DFT results

1. Ba₂O₂F₂ (space group C2/m): r2SCAN + SOC valence spin splitting 0.00 meV, valence spin splitting coefficient α 0.00 eV Å, conduction spin splitting 0.00 meV, conduction spin splitting coefficient α 0.00 eV Å
2. Sn₆CaBa₂ (space group P3̄m1): r2SCAN meta-GGA permittivity at 633 nm (ε1) 0.14, permittivity at 633 nm (ε2) 22